At the ωB97M-V//ωB97X-D3(BJ) level, dissociative electron ionisation of an isolated TaCl2Br2 molecule giving neutral TaClBr2, Cl⁺ and 2 outgoing electrons (remark: not checked against measurements; a ground state's spin is unsure) shows an Eth (thermochemical, 0 K) of 17.43 eV.

At the optB88-vdW on rev-vdW-DF2 geometries level, an ordered monolayer of the sulfonic acid C12H26O3S (R-SO3H → RSO3* + ½ H2, R = dodecyl) on bare (100)-oriented TiN surface (3.2 molecules per nm², 2 per cell) (remark: not checked against measurements) shows a ΔE_rxn per molecule (vs uncoated surface + gas, negative if favourable) of -4.20 eV.

According to DD-r²SCAN, W substituting for In (WIn) in IGZO (InGaZnO4) (P2/m) (with its cations ordered, in its lowest form at each charge) (remark: the supercell may bias an open shell's anisotropy; not checked against measurements) has a biaxial strain coefficient of the formation energy ((001) plane, tensile strain positive) in charge state +1, Fermi energy at the valence-band maximum of 96 meV/% and a formation energy change per unit tensile strain under [100] uniaxial stress, q = +1, EF at the valence band maximum of 2 meV/%.

According to ωB97M-V//r²SCAN+rVV10, the ligand transfer F* + SiCl4 → Cl* + SiFCl3, which hands Cl to a top Hf atom (originally bonded to 5 F and 3 O; already with 2 Cl in place of as many F; already 2.8 Å from its original site) on HfO2(-111) (monoclinic, fluorinated surface, 18.3 F/nm²) (1.31 nm² cell) (remark: r2SCAN+rVV10 missed its lab check on barriers; a higher saddle may lie on the way; the barrier may be largely the molecule's release from another site; the starting surface has a lower form; the surface is metastable, as it has a lower form) has an activation energy from the adsorbed state of 1.16 eV, a transition state energy with respect to the separated reactants of 0.45 eV, a reverse barrier from the adsorbed products of 1.52 eV and an Ea,overall (largest rise from any state to a later one, incl. desorption) of 1.16 eV.

According to HSE06, a Si interstitial (Si_i) in α-quartz silica (P3221) (charge +3, spin 1/2, about C1 symmetry, nucleus: O with 2 Si at 1.60 to 1.64 Å, 3.02 Å from the atom with the most spin) (remark: this charge is never the stable one) has a PAW-sphere p spin population of the atom of 0.018 electrons.

According to HISS, an O vacancy with added 2 H near the interface of amorphous Al2O3 on amorphous SiO2 (1.2 Å into the amorphous Al2O3 from interface 1) (remark: one site in one model; a nearby site is lower; a lower state of another sort isn't counted; the same calculation in HSE06 missed its lab check) has a (+2/0) charge transition level above the VBM of amorphous Al2O3 of 3.95 eV.

At the rev-vdW-DF2//r²SCAN+rVV10 level, the reaction [C4H9O3P]H* + MoCl5 → [C4H9O3P]MoCl4* + HCl at a full inhibitor layer of butylphosphonic acid (bound by BuPO3H2 → PC4H10O3* + H*; 3.8 per nm²) on bare C54-phase TiSi2(001) (1.57 nm² cell) (remark: not checked against measurements; from a constrained structure, not a true saddle; the constraint may raise the top; the products lie above the transition state; the slab has a lower form) shows an ETS relative to the separated reactants of -0.26 eV.

According to r2SCAN, Cl at the symmetric Σ11 (113)[1-10] tilt GB in face-centered cubic Ir (substituting for Ir, 8.16 solute atoms per nm²) (remark: the solute changed the boundary's structure; the solute may have parted the grains) has a nearest-neighbor Cl-Ir distance (shortest) of 2.30 Å, a shortest Cl-Cl contact of 2.72 Å, a QTAIM (Bader) atomic charge of the Cl solute of -0.34 e and a segregation-induced normal expansion of the grain boundary, relative to the undecorated boundary of 1.67 Å.

According to scalar-relativistic Hartree-Fock, the isolated neutral N–Sb diatomic system (lowest electronic state found, relative to the separate atoms) (remark: not checked against measurements) has a pair potential V(r) at r = 1.6 Å of 2.202 eV and a pair potential V(r) at r = 1.8 Å of 0.134 eV.

According to LAK on r²SCAN geometries, an O atom (bonded to 3 In; to 4 In without the defect; 3.16 Å from the defect) at an O vacancy (charge +2; the missing O was bonded to 3 In; nearest metals In at 2.1 Å, In at 2.5 Å, In at 3.3 Å, In at 3.4 Å and In at 3.5 Å) in am-In2O3 (remark: such values missed their lab check; a learned potential made the glass; includes a lasting rearrangement of the glass) has a ¹⁷O quadrupolar coupling constant C_Q of -2.78 MHz.

According to LDA, orthorhombic ZrO2 (Pca21, No. 29) with 6.25% of its cations replaced by Y, one (001) cation plane being filled before the adjacent one is started, and 1.56% of its O sites left vacant to balance the charge (stress-free, Zr30Y2O63 cell, uniform polarization reversal through the tetragonal structure) (remark: not checked against measurements) has a switching barrier Eb of 18.3 meV per formula unit and a reaction energy of polarization switching, E_final − E_initial, without dopant rearrangement of 8.3 meV per formula unit.

According to HSE06, interstitial hydrogen near the interface between amorphous HfO2 and the underlying amorphous InGaZnO4 (0.5 Å into the amorphous HfO2 from interface 1, bonded to 1 O at charge +1, bonded to 1 In + 1 Zn at charge -1) (remark: one site in one model) has a net magnetic moment (spin only) in charge state -1 of 0.00 μB, a minimum bond length at the H atom (H–Zn bond), charge state -1 of 1.607 Å and an IAO partial charge on H (charge state -1) of -0.31 e.

At the r²SCAN-D4//ωB97X-D3(BJ) level, gaseous BaBr (name: barium monobromide) (remark: not checked against measurements) shows an IE_v of 4.92 eV, an AIE of 4.93 eV, a vertical electron affinity (VEA) of 0.79 eV, an EA (adiabatic) of 0.85 eV and a vertical detachment energy of the anion of 0.84 eV.

According to ωB97M-V/C-PCM//B3LYP-D4, the cleavage of the Si–Ge bond by aqueous F⁻ in the Si(GeH3)2(OH)-GeH3 cluster model of SiGe (3 further explicit waters, etchant at 1 mol/L, associative path) (remark: this method missed its lab check; no saddle was found, so a constrained structure stands in for it) has a Gibbs free energy of TS2 (Si–Ge bond cleavage) relative to the separated reactants at 25 °C of 31.1 kJ/mol.

According to LDA, calcium-doped wurtzite ZnO (41.7% of cation sites) (stress-free, one quasi-random Zn28Ca20O48 cell, single domain) (remark: the same calculation in r2SCAN+rVV10 missed its lab check; uncertain, as one strain is very soft) has a d33 of 139.9 pm/V, a d31 of -53.2 pm/V and a d15 of -9.0 pm/V.

At the r²SCAN on r²SCAN+rVV10 geometries level, an O atom (in C2H3O; bonded to C, and to Si of the surface) of reacted acetic acid (split into C2H3O (on Ni and Si) and OH (on Si)) on bare, unpassivated NiSi(010) (space group No. 62, Pnma setting, b shortest) (coverage 0.89 per nm²) (remark: the thin slab distorts; the surface is metastable, as it has a lower form; other products may be lower) shows a Bader effective charge of oxygen in the ground state of -1.38 e, a Bader charge on core-ionised O, counting the hole's positive charge of -0.85 e and a core-hole-induced increase in the adsorbate's Bader electron count (overestimates CT) of 0.68.

At the r2SCAN level, Cu (Fm-3m) (in biaxial tension in (111), equal strains in the plane, free along its normal) shows a ρv² of the softest acoustic branch as q → 0 (ε_biaxial = 8%) of 7.1 GPa and a ρv² of the softest acoustic branch as q → 0 (ε_biaxial = 10%) of 2.6 GPa.

At the r²SCAN+rVV10 level, the reaction Si2H6(g) → Si2H5* + H* (dissociative adsorption) at the two atoms of one dimer (bare Si and bare Si) on clean Si0.25Ge0.75(001) 2x1 (2.51 nm² cell) (remark: one random arrangement of the alloy) shows a ZPE shift of the forward reaction barrier, from the adsorbed state of -0.02 eV, a ZPE correction to the transition state energy, referenced to the separated reactants of 0.01 eV, a ZPE contribution to the adsorption energy of the precursor state before reaction of 0.03 eV and a zero-point energy correction to the reaction energy from the separated reactants to the product of 0.03 eV.

At the RPBE-D3//r²SCAN+rVV10 level, AlCl3 adsorbed on GaN(0001), with H on three in four of the top Ga atoms (coverage 0.95 per nm², intact) (remark: not checked against measurements; partly dissociated, with a bond stretched by over 18%; the slab has an unscreened polarization field; counts from the monomer, though the vapour can be largely dimers; a bond of the surface opens) shows an Ead (negative values indicate attraction to the surface) of -1.97 eV.

According to r²SCAN+rVV10, one Rh atom on free-standing monolayer 1H-MoS2 with a vacancy of one Mo and three of its S neighbours (cut from the upper face) (remark: this method missed its lab check) has a maximum binding energy over all sites, relative to the free atom (positive = bound) of 6.67 eV, a relative energy of the deepest site (zero: Rh atom in its bulk) of -0.88 eV and a lowest-energy-site energy with respect to an adatom on the pristine monolayer of -3.68 eV.

At the r2SCAN level, an O atom (bonded to 2 In and 1 Zn; 3.05 Å from the defect) at interstitial H (charge +1; as a hydroxyl; nearest metals Zn at 2.6 Å, In at 2.6 Å, In at 2.6 Å, Zn at 3.0 Å and Ga at 3.0 Å) in amorphous InGaZnO_x (In/Ga/Zn molar ratio 2/1/1) (remark: not checked against measurements; a learned potential made the glass; without the cell's charged background, about 0.2 eV higher per unit of positive charge; with the core hole its sign may differ) shows an initial-state O 1s core-level shift (CLS) from the mean O binding energy in the defect-free film of -0.01 eV and a defect-induced initial-state shift in the O 1s binding energy of the same atom of 0.23 eV.

According to scalar-relativistic r²SCAN, the isolated neutral Co–Nb diatomic system (lowest electronic state found, spin-unrestricted) has a total spin squared ⟨S²⟩ at an interatomic distance of 1.2 Å of 1.34, a total spin squared ⟨S²⟩ at an interatomic distance of 1.3 Å of 2.01, a total spin squared ⟨S²⟩ at an interatomic distance of 1.4 Å of 2.02, a total spin squared ⟨S²⟩ at an interatomic distance of 1.5 Å of 2.03, a total spin squared ⟨S²⟩ at an interatomic distance of 1.6 Å of 2.04 and a total spin squared ⟨S²⟩ at an interatomic distance of 1.8 Å of 2.15.

At the r2SCAN level, migration of the aluminum self-interstitial along the Σ3 (111) symmetric grain boundary ([1-10] tilt axis) in CsCl-type IrAl (remark: not checked against measurements; the defect's lowest form includes an antisite, and might come apart) shows a point-defect segregation energy from bulk IrAl (negative if exothermic) of -8.38 eV.

According to scalar-relativistic r²SCAN, the isolated neutral Tc–Hg diatomic system (lowest electronic state found, positive if the Hg end is positive) has an electric dipole moment μ(r = 0.9 Å) of -0.19 D, an electric dipole moment μ(r = 1 Å) of -0.12 D, an electric dipole moment μ(r = 1.1 Å) of -0.34 D, an electric dipole moment μ(r = 1.2 Å) of -0.77 D, an electric dipole moment μ(r = 1.3 Å) of -0.87 D and an electric dipole moment μ(r = 1.4 Å) of -0.35 D.